YCuP2 (P4/nmm, tetragonal) (r²SCAN geometry) was studied in r2SCAN + spin-orbit coupling + Boltzmann transport with a constant relaxation time (remark: the same calculation in r2SCAN missed its lab check on Hall coefficients for a constant mean free path; the mean Hall coefficient's sign depends on the scattering that is assumed; so anisotropic that a polycrystal's value can lie far from the mean; numerically unsure, as it hardly conducts in one direction), where its weak-field ordinary Hall coefficient at 295 K with the magnetic field along the a axis equals -5.81 ×10⁻¹⁰ m³/C, its ordinary Hall coefficient R_0 in the low-field limit (T = 295 K, H ∥ c, negative for electrons) equals 0.730 ×10⁻¹⁰ m³/C and its direction-averaged ordinary low-field Hall coefficient R_H at 295 K (negative for electrons) equals -3.63 ×10⁻¹⁰ m³/C.
Within RPBE//r2SCAN+rVV10, the reaction Si2H6(g) → Si2H5* + H* (dissociative adsorption) at two neighbouring rebonded atoms at a step's foot (bare Si and bare Si) on clean Si(001)-2x1, rebonded SB-stepped (surface supercell of 4.73 nm²) (remark: r2SCAN+rVV10 missed its lab check on barriers; other bonds change too; the steps were kept buckled, though a level form with spins is lower in some methods) is found to have a ΔE‡ (from the adsorbed state) of 0.18 eV and a max(E_j − E_i) over all states i and later states j of the reaction path of 0.23 eV.
SiF2* → SiF* + F* on Ru(0001) was studied in RPBE//rev-vdW-DF2, where its energy barrier for the surface reaction from the adsorbed initial state equals 1.09 eV and its E_TS − E(gas-phase reactant) equals -1.16 eV.
a freestanding HfO2 membrane with (100) faces and 8 cation layers, derived from the tetragonal P42/nmc polymorph (orientation given for a 3.6 × 3.6 × 5.2 Å bulk cell, each surface carrying 2 adsorbed H2O per 37 Å²) was studied in r2SCAN+rVV10 (remark: not checked against measurements), where its interlayer spacing between cation layers 1 and 2 (numbered from the surface, averaged over both faces) equals 1.481 Å, its interlayer spacing between cation layers 2 and 3 (numbered from the surface, averaged over both faces) equals 1.995 Å, its interlayer spacing between cation layers 3 and 4 (numbered from the surface, averaged over both faces) equals 1.670 Å and its interlayer spacing between cation layers 4 and 5 (numbered from the surface, averaged over both faces) equals 1.885 Å.
Within r2SCAN+rVV10 on rev-vdW-DF2 geometries, an ordered monolayer of the aminosilane C16H37NSi (O-H* + R-SiMe2(NMe2) → O-SiMe2R* + HNMe2, R = dodecyl) on hydroxylated α-cristobalite SiO2(101) with 4.9 OH/nm² as single silanols (molecules packed at 2.45 per nm², 2 to a cell) (remark: not checked against measurements) is found to have a ΔE_rxn per molecule (vs uncoated surface + gas, negative if favourable) of -1.59 eV.
Within r²SCAN, an N dangling bond (backed by three Ga) with added H near the interface of Si3N4 on the polar faces of Al0.25Ga0.75N (1.0 Å into the Al0.25Ga0.75N from interface 2, the N face, (000-1), of Al0.25Ga0.75N against Si3N4) (remark: one site in one model; a lower structure may be missing; not checked against measurements) is found to have an energy gain on capture of a free H atom (positive if bound) without change of the charge state 0 of 4.60 eV, an energy gain upon attaching an isolated hydrogen atom with the electron chemical potential at the VBM of Al0.25Ga0.75N of 4.60 eV, a hydrogen binding energy referenced to the isolated atom (Fermi energy at the center of the Al0.25Ga0.75N bandgap, positive if favorable) of 4.28 eV and a BE w.r.t. free H atom (positive = bound, E_F at Al0.25Ga0.75N CB edge) of 2.83 eV.
Within rev-vdW-DF2, CH3C(CH2)NH2 adsorbed on Si-terminated NiSi2(111) (remark: this method missed its lab check on binding energies) is found to have a harmonic-oscillator adsorption free energy at 10 Pa, 200 °C of 0.16 eV, a harmonic-oscillator adsorption free energy at 10 Pa, 300 °C of 0.42 eV and a harmonic-oscillator adsorption free energy at 10 Pa, 400 °C of 0.67 eV.
wurtzite AlN co-doped with Mg (16.7% of cation sites) and Ti (16.7% of cation sites) ((0001)-oriented film at +2% biaxial strain, single Al32Mg8Ti8N48 special quasirandom structure) was studied in r2SCAN+rVV10, where its volume per cation site equals 22.41 Å3, its c/a equals 1.508, its mean wurtzite internal parameter u equals 0.3959 and its average in-plane normal stress, (σ_1 + σ_2)/2, tension positive equals 6.5 GPa.
2H-stacked WS2 (P63/mmc) in which nitrogen substitutes for 2.08% of the sulfur atoms (impurity density 7.7×10²⁰ cm⁻³) (bulk layered host at its undoped r2SCAN+rVV10 lattice constants, regularly spaced neutral dopants, without spin-orbit effects) was studied in TASK on r2SCAN+rVV10 geometries (remark: not checked against measurements), where its energy of the conduction valley at 0.25 of the way from K to H relative to the band edge (undoped host) equals 0.023 eV and its change on doping in the energy of the conduction valley at 0.25 of the way from K to H relative to the band edge equals -0.088 eV.
A Cl atom (bonded to 3 F) of intact adsorbed ClF3 on a-Al2O3 (7.2 OH/nm²) (adsorbate coverage of 0.90 per nm²) was studied in HSE06 ΔSCF on r2SCAN+rVV10 geometries (remark: not checked against measurements; one small patch, and a learned potential made the glass; the surface is metastable, as it has a lower form; at best metastable, as a reacted form is lower; less sure, as electrons probably drifted into a level that the hole pulls down; functionals disagree widely), where its Cl 2p3/2 CLS relative to Cl coordinated to 3 F in an isolated ClF3 molecule equals -2.96 eV.
decomposition of adsorbed CCO to adsorbed CO and adsorbed atomic carbon on the Rh(211) surface was studied in optB88-vdW//rev-vdW-DF2 (remark: the same calculation in rev-vdW-DF2 missed its lab check), where its energy barrier for the surface reaction from the adsorbed initial state equals 0.45 eV.
Within harmonic transition-state theory on rev-vdW-DF2, the reaction SiCl2CH3* → SiClCH3* + Cl* on Ni/Si-terminated NiSi(111) (remark: this method missed its lab check on barriers) is found to have a lg(k_fwd/s⁻¹) at 200 °C of 10.4, a lg(k_fwd/s⁻¹) at 300 °C of 10.8, a lg(k_fwd/s⁻¹) at 400 °C of 11.1 and a 300 °C reverse rate constant per site at unit coverages, log10(k/s⁻¹) of 6.1.
Within RPBE//rev-vdW-DF2, Pt(cyclo[CH2CH2CHCHCH2CHCHCH])(CH3)2 adsorbed on Si-terminated PtSi(011) (axes b < a < c) (remark: the same calculation in rev-vdW-DF2 missed its lab check) is found to have a ΔE_f (vs. Pt(s), CH4(g), H2(g)) of 11.05 eV.
Within ωB97M-V//ωB97X-D3(BJ), the unimolecular decomposition of the free RhCl4 cation to Cl + RhCl3⁺ (remark: not checked against measurements; a ground state's spin is unsure) is found to have a D(0 K) of 2.09 eV.
SiCl4* dissociation into SiCl3* and Cl* on the Si-terminated (112) surface of tetragonal MoSi2 with 7.3 preadsorbed N atoms per nm² (A = 1.24 nm²) was studied in harmonic transition-state theory on rev-vdW-DF2 (remark: this method missed its lab check on clean surfaces' barriers; the surface itself rearranges; the layer rearranges into a lower form than its reference; the layer has a lower arrangement that the search missed; may include a further rebuilding of the surface), where its 300 °C reverse rate constant per site at unit coverages, log10(k/s⁻¹) equals -1.9.
Within r2SCAN+rVV10//rev-vdW-DF2, the reaction TiBr3* → TiBr2* + Br* on Si/Ti-terminated C54-TiSi2(131) (axes a < b < c) (remark: this method puts whole depositions too far uphill) is found to have a ΔE_rxn (species adsorbed separately) of -0.15 eV.
A Cl atom (in Cl3Si; bonded to Si; one of 3 alike) of reacted SiCl4 (split into Cl3Si (on O) and Cl (on Mo)) on 0.5 ML O(3-fold hollow)/Mo(110)-(2×1) (adsorbate coverage of 0.89 per nm²) was studied in r2SCAN ΔSCF on r2SCAN+rVV10 geometries (remark: not checked against measurements; other products may be lower), where its Cl 2p3/2 binding energy plus the adsorbate-free surface's work function minus the 2p3/2 binding energy of Cl bonded to Si in gaseous SiCl4 equals -1.33 eV, its initial-state part of BE(Cl 2p3/2) + Φ(adsorbate-free surface) − BE(2p3/2 of Si-bonded Cl in SiCl4 gas) equals 0.35 eV and its Cl 2p3/2 core-level shift minus its initial-state part, both relative to Cl bonded to Si in gas-phase SiCl4 and with the adsorbate-free surface work function added equals -1.68 eV.
A Ga atom (neighbours O at 1.82, 1.87 and 1.90 Å; H at 1.73 Å; nearest metal Ga at 2.59 Å; 1.63 Å from the defect) at an O vacancy holding one H (charge 0; as H on metal; the missing O was bonded to 2 Ga and 1 Zn; nearest metals Ga at 1.6 Å, Ga at 1.9 Å, Zn at 2.2 Å, Ga at 3.2 Å and Ga at 3.3 Å) in amorphous indium gallium zinc oxide with an atomic ratio of In:Ga:Zn = 1:3:2 was studied in r²SCAN (remark: not checked against measurements; a learned potential made the glass; this method's Ga and In couplings were 30 to 70% too small in two measured radicals; the isotropic part lacks core polarization; this form is never the stable one in HSE06), where its isotropic average Tr(A)/3 of the ⁶⁹Ga hyperfine tensor equals 140 MHz, its ⁶⁹Ga hyperfine tensor eigenvalue closest to zero equals 110 MHz, its ⁶⁹Ga HFC tensor principal value of intermediate magnitude equals 113 MHz and its principal ⁶⁹Ga HFCC (largest in magnitude) equals 196 MHz.
the gas-phase abstraction RhCl3 + SiCl3 → RhCl2 + SiCl4 was studied in CCSD(T)//ωB97X-D3(BJ) (remark: the same calculation in ωB97M-V missed its lab check on transition metals' reaction enthalpies; a ground state's spin is unsure; a large T1 diagnostic), where its enthalpy change from reactants to products at 298 K equals -256.7 kJ mol⁻¹.
H_i in amorphous InGaZnO4 generated with a cooling rate of 270 K/ps (structure 7, 168 atoms per cell) was studied in r²SCAN (remark: a learned potential made the glass; not checked against measurements), where its mean O-site energy relative to the most stable form identified, over all O sites, +1 charge state equals 0.83 eV and its site-to-site energy standard deviation over all O sites, charge +1 equals 0.36 eV.
Within PBE0-D3(BJ)/SMD//B3LYP-D4, HF-mediated Si–O cleavage in the SiF3-OAs(OH)2 model of arsenic-doped oxide in aqueous solution (3 additional explicit water molecules, 1 M etchant, associative mechanism) (remark: this method missed its lab check) is found to have a relative Gibbs energy of transition state 5 (Si–O scission, 25 °C, separated reactants = 0) of 17.8 kJ mol⁻¹ and a ΔG_PC relative to isolated reactants (T = 25 °C) of -9.3 kJ mol⁻¹.
Within ωB97X-D3(BJ), the transition state of the gas-phase oxidative addition W(CO)5 + CH3OH → WH(CH3O)(CO)5 (singlet path) is found to have a length of the O-H bond being cleaved of 1.56 Å, a Mayer bond order for the O-H bond being cleaved of 0.20, a W-O distance (forming bond) of 2.18 Å, a W–O Mayer bond order (forming bond) of 0.54, a W-H distance (forming bond) of 1.74 Å and a W–H Mayer bond order (forming bond) of 0.53.
the exchange reaction In(CH3)3(g) + Al(C2H5)3(g) → In(C2H5)(CH3)2(g) + Al(C2H5)2(CH3)(g) was studied in PW6B95-D3(BJ)//ωB97X-D3(BJ) (remark: not checked against measurements), where its enthalpy change from reactants to products at 298 K equals -2.2 kJ mol⁻¹.
CaNiN (P42/mmc, tetragonal) was studied in GGA-PBEsol, where its lattice parameter a equals 3.5107 Å and its c-axis lattice parameter equals 6.9679 Å. Measurements on it find a = 3.581, c = 7.01 Å.